First-principles data

amorphous InGaZnO$_{4}$ quenched at 270 K/ps, Ga atom (bonded to 4 O; 3.50 Å from the defect) at an O vacancy (charge +2; the missing O was bonded to 2 In and 1 Zn; nearest metals Zn at 2.0 Å, In at 2.0 Å, In at 2.6 Å, Ga at 3.1 Å and Ga at 3.2 Å) by LAK on r2SCAN geometries (remark: such values missed their lab check; a learned potential made the glass) -> ⁷¹Ga C_Q 19.9 MHz